| Formula | Symmetry | Case | Method | Result |
|---|---|---|---|---|
| Mg3Zn2O5 | C2/m | +1.5% biaxial strain in the (010) plane | r²SCAN+D3(BJ) | elastic strain energy 4.940 meV atom⁻¹; average in-plane stress (σ_xx + σ_yy)/2 (tensile > 0) 5.546 GPa |
| ZrRuFeSn | F4̄3m | +1.6% uniaxial deformation along [110] | MACE-MPA-0 (machine-learned potential) | elastic strain energy 2.913 meV atom⁻¹; uniaxial tensile stress (negative in compression) 3.595 GPa |
| Ag₂CdSiSSe₃ | Cm | +2% biaxial strain parallel to (001) | DFT (r2SCAN) | elastic strain energy 3.135 meV atom⁻¹; average in-plane stress (σ_xx + σ_yy)/2 (tensile > 0) 1.000 GPa |
| Sr₂Ta₂O₇ | Cmcm | +3.38% [100]/[001] shear strain | DFT (r2SCAN) | elastic strain energy 5.308 meV atom⁻¹; shear stress 3.591 GPa |
| MgZn₄SeTe₄ | Imm2 | -2.4% uniaxial deformation along [001] | MACE-MPA-0 (machine-learned potential) | elastic strain energy 1.581 meV atom⁻¹; uniaxial tensile stress (negative in compression) -0.691 GPa |
| Sc₆Bi₂SbS₃ | C2/m | -1.6% uniaxial deformation along [010] | MACE-MPA-0 (machine-learned potential) | elastic strain energy 1.292 meV atom⁻¹; uniaxial tensile stress (negative in compression) -1.188 GPa |
| ZnSiN2 | R3m | -0.5% biaxial strain in the (10-10) plane | PET-OMat-S+D3(BJ) (machine-learned potential) | elastic strain energy 0.564 meV atom⁻¹; average in-plane stress (σ_xx + σ_yy)/2 (tensile > 0) -1.786 GPa |
| Na₃MoO₃F₃ | R3 | -3% biaxial strain parallel to (0001) | PET-OMat-S (machine-learned potential) | elastic strain energy 7.020 meV atom⁻¹; average in-plane stress (σ_xx + σ_yy)/2 (tensile > 0) -2.819 GPa |
| BaZnO₂ | P3₁21 | -3% uniaxial deformation along [11̄00] | DFT (r2SCAN) | elastic strain energy 4.324 meV atom⁻¹; uniaxial tensile stress (negative in compression) -2.750 GPa |
| epsilon-InSe | - | +2.4% biaxial strain parallel to (0001) | rev-vdW-DF2 | elastic strain energy 6.518 meV atom⁻¹; average in-plane stress (σ_xx + σ_yy)/2 (tensile > 0) 1.470 GPa |
| zinc-blende MgSe | - | -1.6% biaxial strain parallel to (001) | DFT (PBEsol) | elastic strain energy 1.823 meV atom⁻¹; average in-plane stress (σ_xx + σ_yy)/2 (tensile > 0) -0.700 GPa |
| Cu2ZnGeTe4 | I-42m | -1.5% uniaxial strain along [100] | PET-MAD-S 1.6 (machine-learned potential) | elastic strain energy 0.778 meV atom⁻¹; uniaxial tensile stress (negative in compression) -0.597 GPa |
| Mg2CdHgS2Se2 | Pmm2 | +3% biaxial strain in the (010) plane | DFT (PBEsol) | elastic strain energy 11.67 meV atom⁻¹; average in-plane stress (σ_xx + σ_yy)/2 (tensile > 0) 2.462 GPa |
| Rb₂AsOF₅ | I4mm | -1% biaxial strain parallel to (110) | vdW-DF2 | elastic strain energy 0.552 meV atom⁻¹; average in-plane stress (σ_xx + σ_yy)/2 (tensile > 0) -0.274 GPa |
| MgBeSn₂P₂As₂ | P1 | +2% biaxial strain parallel to (001) | DFT (r2SCAN) | elastic strain energy 5.530 meV atom⁻¹; average in-plane stress (σ_xx + σ_yy)/2 (tensile > 0) 1.834 GPa |
| ordered Si₀.₅Sn₀.₂₅Ge₀.₂₅ | Cc | -1% uniaxial deformation along [001] | LAK | elastic strain energy 1.051 meV atom⁻¹; uniaxial tensile stress (negative in compression) -1.346 GPa |
| TiMoGe₂Si₂ | Amm2 | -2% uniaxial deformation along [001] | CHGNet 0.3.0 (machine-learned potential) | elastic strain energy 2.229 meV atom⁻¹; uniaxial tensile stress (negative in compression) -2.181 GPa |
| InAl₃P₂As₂ | P4̄m2 | -1% uniaxial deformation along [110] | PET-OMAD-S (machine-learned potential) | elastic strain energy 0.434 meV atom⁻¹; uniaxial tensile stress (negative in compression) -0.612 GPa |
| ZnCd₂Se₃ | P3m1 | -2% uniaxial deformation along [0001] | Stillinger-Weber (force field) | elastic strain energy 2.698 meV atom⁻¹; uniaxial tensile stress (negative in compression) -1.676 GPa |
| Ag2Ga2S3Te | C2 | +1.5% biaxial strain in the (010) plane, other dimensions held | PET-OMat-S (machine-learned potential) | elastic strain energy 3.694 meV atom⁻¹; average in-plane stress (σ_xx + σ_yy)/2 (tensile > 0) 1.571 GPa |
| monoclinic Cu₂GeS₃ | Cc | -1.5% biaxial strain parallel to (001) | DFT (r2SCAN) | elastic strain energy 4.453 meV atom⁻¹; average in-plane stress (σ_xx + σ_yy)/2 (tensile > 0) -2.643 GPa |
| RbCdClBr₂ | P2₁/m | +1.5% biaxial strain parallel to (001) | DFT (PBEsol) | elastic strain energy 0.905 meV atom⁻¹; average in-plane stress (σ_xx + σ_yy)/2 (tensile > 0) 0.297 GPa |
| hexagonal diamond Si | P6₃/mmc | +3% [11̄00]/[0001] shear strain | DFT (PBEsol) | elastic strain energy 2.638 meV atom⁻¹; shear stress 1.409 GPa |
| K2CdSnS4 | I-42m | +1% biaxial strain in the (110) plane | PET-MAD-S 1.6 (machine-learned potential) | elastic strain energy 0.951 meV atom⁻¹; average in-plane stress (σ_xx + σ_yy)/2 (tensile > 0) 0.613 GPa |
| Cs2Al2P2S | C2/m | +1% biaxial strain in the (001) plane | DFT (r2SCAN) | elastic strain energy 1.420 meV atom⁻¹; average in-plane stress (σ_xx + σ_yy)/2 (tensile > 0) 0.800 GPa |
| GaAl3As3Sb | P3m1 | -2.4% biaxial strain in the (0001) plane | DFT (PBEsol) | elastic strain energy 13.30 meV atom⁻¹; average in-plane stress (σ_xx + σ_yy)/2 (tensile > 0) -3.780 GPa |
| MgZn₂O₃ | I4/mmm | +0.8% biaxial strain parallel to (001) | rigid-ion Morse (force field) | elastic strain energy 1.199 meV atom⁻¹; average in-plane stress (σ_xx + σ_yy)/2 (tensile > 0) 2.555 GPa |
| TiPd₇ | Fm3̄m | (001)-plane biaxial strain: +3%, cell clamped out of plane | GFN1-xTB (tight binding) | elastic strain energy 25.60 meV atom⁻¹; average in-plane stress (σ_xx + σ_yy)/2 (tensile > 0) 8.007 GPa |
| Ga₉NAs₈ | P31m | +1.6% biaxial strain parallel to (101̄0) | r²SCAN+rVV10 | elastic strain energy 5.483 meV atom⁻¹; average in-plane stress (σ_xx + σ_yy)/2 (tensile > 0) 2.637 GPa |
| Ca₂AuGa₃ | Cm | -1.6% uniaxial deformation along [001] | MACE-MPA-0 (machine-learned potential) | elastic strain energy 1.088 meV atom⁻¹; uniaxial tensile stress (negative in compression) -1.008 GPa |
| Cs₂SrCdCl₆ | Fm3̄m | (110)-plane biaxial strain: +1.6%, cell clamped out of plane | r²SCAN+D4 | elastic strain energy 3.284 meV atom⁻¹; average in-plane stress (σ_xx + σ_yy)/2 (tensile > 0) 0.981 GPa |
| CaPb2SnTe4 | P4/mmm | +2.4% biaxial strain in the (001) plane, other dimensions held | DFT-LDA | elastic strain energy 14.38 meV atom⁻¹; average in-plane stress (σ_xx + σ_yy)/2 (tensile > 0) 2.845 GPa |